r²SCAN+U predicts that Au$_2$FeO$_6$Sc [C2/c, no. 15] has a ∂E$_g$/∂p of 20.1 meV/GPa, a theoretical hydrostatic deformation potential of the gap (dE_g/dlnV) of -2.70 eV, a logarithmic derivative of the magnetic moment with respect to volume of 0.05 and a bulk modulus under hydrostatic loading of 134 GPa. r²SCAN predicts that F$_3$Sn [Fm$\bar{3}$m, no. 225] has a ∂E$_g$/∂p of -117 meV/GPa, a theoretical hydrostatic deformation potential of the gap (dE_g/dlnV) of 6.42 eV, a theoretical logarithmic volume derivative of the minimum direct bandgap of 6.59 eV and a bulk modulus under hydrostatic loading of 54.7 GPa. r²SCAN predicts that Na2Ca4ZrNbSi4O17F [P21] has a ∂E$_g$/∂p of 16.1 meV/GPa, a theoretical hydrostatic deformation potential of the gap (dE_g/dlnV) of -1.71 eV, a theoretical logarithmic volume derivative of the minimum direct bandgap of -1.74 eV and a bulk modulus under hydrostatic loading of 106 GPa. r²SCAN+rVV10 predicts that Ga$_2$GeNa$_2$Se$_6$ [Fdd2, no. 43] has a ∂E$_g$/∂p of 61.6 meV/GPa, a theoretical hydrostatic deformation potential of the gap (dE_g/dlnV) of -1.61 eV, a theoretical logarithmic volume derivative of the minimum direct bandgap of -1.61 eV and a bulk modulus under hydrostatic loading of 26.1 GPa. r²SCAN predicts that BaCuHo$_2$O$_5$ [Pnma, no. 62] (remark: 4f levels left out; 4f moments left out) has a ∂E$_g$/∂p of 1.1 meV/GPa, a theoretical hydrostatic deformation potential of the gap (dE_g/dlnV) of -0.15 eV, a theoretical logarithmic volume derivative of the minimum direct bandgap of -0.10 eV, a logarithmic derivative of the magnetic moment with respect to volume of 0.05 and a bulk modulus under hydrostatic loading of 137 GPa. r²SCAN predicts that B$_6$Ba$_7$BiO$_{18}$ [R$\bar{3}$, no. 148] has a ∂E$_g$/∂p of 6.6 meV/GPa, a theoretical hydrostatic deformation potential of the gap (dE_g/dlnV) of -0.39 eV, a theoretical logarithmic volume derivative of the minimum direct bandgap of -2.09 eV and a bulk modulus under hydrostatic loading of 59.9 GPa. r²SCAN predicts that AgAsO$_4$ [C2/c, no. 15] has a ∂E$_g$/∂p of 44.3 meV/GPa, a theoretical hydrostatic deformation potential of the gap (dE_g/dlnV) of -1.07 eV, a theoretical logarithmic volume derivative of the minimum direct bandgap of -1.22 eV and a bulk modulus under hydrostatic loading of 24.2 GPa. r²SCAN+rVV10 gives In$_2$S$_6$Zn$_3$ [P3m1, no. 156] a ∂E$_g$/∂p of 83.1 meV/GPa, a theoretical hydrostatic deformation potential of the gap (dE_g/dlnV) of -5.63 eV, a theoretical logarithmic volume derivative of the minimum direct bandgap of -5.63 eV and a bulk modulus under hydrostatic loading of 67.8 GPa. r²SCAN gives AsBa$_2$F$_2$SbZn$_2$ [P4mm, no. 99] a ∂E$_g$/∂p of -4.2 meV/GPa, a theoretical hydrostatic deformation potential of the gap (dE_g/dlnV) of 0.21 eV, a theoretical logarithmic volume derivative of the minimum direct bandgap of 0.21 eV and a bulk modulus under hydrostatic loading of 50.1 GPa. r²SCAN predicts that CuS$_2$Y [P2$_1$2$_1$2$_1$, no. 19] has a ∂E$_g$/∂p of -5.5 meV/GPa, a theoretical hydrostatic deformation potential of the gap (dE_g/dlnV) of 0.44 eV, a theoretical logarithmic volume derivative of the minimum direct bandgap of 0.44 eV and a bulk modulus under hydrostatic loading of 79.4 GPa. r²SCAN gives FNSr$_2$ [R3m, no. 160] a ∂E$_g$/∂p of 62.0 meV/GPa, a theoretical hydrostatic deformation potential of the gap (dE_g/dlnV) of -3.39 eV, a theoretical logarithmic volume derivative of the minimum direct bandgap of -3.59 eV and a bulk modulus under hydrostatic loading of 54.6 GPa. r²SCAN+rVV10 gives Ba$_4$Bi$_2$O [P2$_1$/m, no. 11] a ∂E$_g$/∂p of 200 meV/GPa, a theoretical hydrostatic deformation potential of the gap (dE_g/dlnV) of -4.16 eV, a theoretical logarithmic volume derivative of the minimum direct bandgap of -4.16 eV and a bulk modulus under hydrostatic loading of 20.9 GPa. r²SCAN+U predicts that BaMo(AsO4)2 [P-3] has a ∂E$_g$/∂p of 24.7 meV/GPa, a theoretical hydrostatic deformation potential of the gap (dE_g/dlnV) of -1.18 eV, a theoretical logarithmic volume derivative of the minimum direct bandgap of -0.61 eV, a logarithmic derivative of the magnetic moment with respect to volume of 0.03 and a bulk modulus under hydrostatic loading of 47.9 GPa. r²SCAN+rVV10 gives IO$_3$ [P$\bar{1}$, no. 2] a ∂E$_g$/∂p of 6.3 meV/GPa, a theoretical hydrostatic deformation potential of the gap (dE_g/dlnV) of -0.26 eV, a theoretical logarithmic volume derivative of the minimum direct bandgap of -0.20 eV and a bulk modulus under hydrostatic loading of 40.9 GPa. r²SCAN predicts that Ca$_2$Li$_4$MgN$_6$Si$_2$ [C2/m, no. 12] has a ∂E$_g$/∂p of 5.1 meV/GPa, a theoretical hydrostatic deformation potential of the gap (dE_g/dlnV) of -0.53 eV, a theoretical logarithmic volume derivative of the minimum direct bandgap of -0.79 eV and a bulk modulus under hydrostatic loading of 104 GPa. r²SCAN+rVV10 predicts that CuAu-ordered Ga2SbAs [P-4m2] has a ∂E$_g$/∂p of 71.5 meV/GPa, a theoretical hydrostatic deformation potential of the gap (dE_g/dlnV) of -4.57 eV, a theoretical logarithmic volume derivative of the minimum direct bandgap of -4.57 eV and a bulk modulus under hydrostatic loading of 63.8 GPa. r²SCAN+rVV10 predicts that C$_{12}$H$_{14}$N$_2$S$_6$ [P$\bar{1}$, no. 2] has a ∂E$_g$/∂p of -95.9 meV/GPa, a theoretical hydrostatic deformation potential of the gap (dE_g/dlnV) of 1.15 eV, a theoretical logarithmic volume derivative of the minimum direct bandgap of 0.60 eV and a bulk modulus under hydrostatic loading of 12.0 GPa. r²SCAN gives F$_7$H$_4$NSnZr [Pmna, no. 53] a ∂E$_g$/∂p of -93.5 meV/GPa, a theoretical hydrostatic deformation potential of the gap (dE_g/dlnV) of 4.38 eV, a theoretical logarithmic volume derivative of the minimum direct bandgap of 4.23 eV and a bulk modulus under hydrostatic loading of 46.8 GPa. r²SCAN+rVV10 predicts that FrICl6 [R-3m] has a ∂E$_g$/∂p of -103 meV/GPa, a theoretical hydrostatic deformation potential of the gap (dE_g/dlnV) of 1.42 eV, a theoretical logarithmic volume derivative of the minimum direct bandgap of 1.29 eV and a bulk modulus under hydrostatic loading of 13.8 GPa. r²SCAN+rVV10 gives Zn(N3)2 [P21/c] a ∂E$_g$/∂p of -16.0 meV/GPa, a theoretical hydrostatic deformation potential of the gap (dE_g/dlnV) of 0.44 eV, a theoretical logarithmic volume derivative of the minimum direct bandgap of 0.27 eV and a bulk modulus under hydrostatic loading of 27.6 GPa. r²SCAN+U+rVV10 gives NH$_4$CoPO$_4$·H$_2$O [Pnma, no. 62] a ∂E$_g$/∂p of -13.3 meV/GPa, a theoretical hydrostatic deformation potential of the gap (dE_g/dlnV) of 0.74 eV, a theoretical logarithmic volume derivative of the minimum direct bandgap of 0.68 eV, a logarithmic derivative of the magnetic moment with respect to volume of 0.03 and a bulk modulus under hydrostatic loading of 55.9 GPa. r²SCAN predicts that CuLaO$_4$Sr [I4mm, no. 107] has a ∂E$_g$/∂p of -3.3 meV/GPa, a theoretical hydrostatic deformation potential of the gap (dE_g/dlnV) of 0.49 eV, a theoretical logarithmic volume derivative of the minimum direct bandgap of 0.49 eV, a logarithmic derivative of the magnetic moment with respect to volume of 0.15 and a bulk modulus under hydrostatic loading of 147 GPa. r²SCAN predicts that bøgvadite (Al$_4$Ba$_2$F$_{20}$Na$_2$Sr) has a ∂E$_g$/∂p of 82.7 meV/GPa, a theoretical hydrostatic deformation potential of the gap (dE_g/dlnV) of -5.57 eV, a theoretical logarithmic volume derivative of the minimum direct bandgap of -5.57 eV and a bulk modulus under hydrostatic loading of 67.3 GPa. r²SCAN+rVV10 gives Ba$_2$MnTe$_3$ [Cmcm, no. 63] a ∂E$_g$/∂p of -118 meV/GPa, a theoretical hydrostatic deformation potential of the gap (dE_g/dlnV) of 2.76 eV, a theoretical logarithmic volume derivative of the minimum direct bandgap of 1.75 eV, a logarithmic derivative of the magnetic moment with respect to volume of 0.05 and a bulk modulus under hydrostatic loading of 23.4 GPa. r²SCAN gives CaH$_4$O$_8$P$_2$ [P$\bar{1}$, no. 2] a ∂E$_g$/∂p of 106 meV/GPa, a theoretical hydrostatic deformation potential of the gap (dE_g/dlnV) of -4.82 eV, a theoretical logarithmic volume derivative of the minimum direct bandgap of -3.29 eV and a bulk modulus under hydrostatic loading of 45.5 GPa. r²SCAN+U gives GaMoO$_6$W [Pc, no. 7] a ∂E$_g$/∂p of -7.1 meV/GPa, a theoretical hydrostatic deformation potential of the gap (dE_g/dlnV) of 1.72 eV, a theoretical logarithmic volume derivative of the minimum direct bandgap of -0.25 eV, a logarithmic derivative of the magnetic moment with respect to volume of 0.35 and a bulk modulus under hydrostatic loading of 241 GPa. r²SCAN gives As$_2$GaLiO$_7$ [C2, no. 5] a ∂E$_g$/∂p of 65.1 meV/GPa, a theoretical hydrostatic deformation potential of the gap (dE_g/dlnV) of -7.60 eV, a theoretical logarithmic volume derivative of the minimum direct bandgap of -7.00 eV and a bulk modulus under hydrostatic loading of 117 GPa. r²SCAN predicts that YbHCl [P4/nmm] has a ∂E$_g$/∂p of -54.1 meV/GPa, a theoretical hydrostatic deformation potential of the gap (dE_g/dlnV) of 2.51 eV, a theoretical logarithmic volume derivative of the minimum direct bandgap of 2.32 eV and a bulk modulus under hydrostatic loading of 46.4 GPa. r²SCAN predicts that F$_3$LiZn [R3c, no. 161] has a ∂E$_g$/∂p of 37.5 meV/GPa, a theoretical hydrostatic deformation potential of the gap (dE_g/dlnV) of -3.04 eV, a theoretical logarithmic volume derivative of the minimum direct bandgap of -3.04 eV and a bulk modulus under hydrostatic loading of 81.1 GPa. r²SCAN predicts that K$_2$O$_3$Zr [Pnma, no. 62] has a ∂E$_g$/∂p of 101 meV/GPa, a theoretical hydrostatic deformation potential of the gap (dE_g/dlnV) of -4.93 eV, a theoretical logarithmic volume derivative of the minimum direct bandgap of -4.93 eV and a bulk modulus under hydrostatic loading of 48.7 GPa. r²SCAN+rVV10 gives C$_{26}$H$_{22}$Cu$_3$N$_8$O$_{10}$ [P$\bar{1}$, no. 2] a ∂E$_g$/∂p of -23.3 meV/GPa, a theoretical hydrostatic deformation potential of the gap (dE_g/dlnV) of 0.50 eV, a theoretical logarithmic volume derivative of the minimum direct bandgap of 0.48 eV and a bulk modulus under hydrostatic loading of 21.7 GPa. r²SCAN predicts that TlSbF6 [R-3m] has a ∂E$_g$/∂p of -247 meV/GPa, a theoretical hydrostatic deformation potential of the gap (dE_g/dlnV) of 5.18 eV, a theoretical logarithmic volume derivative of the minimum direct bandgap of 4.54 eV and a bulk modulus under hydrostatic loading of 20.9 GPa.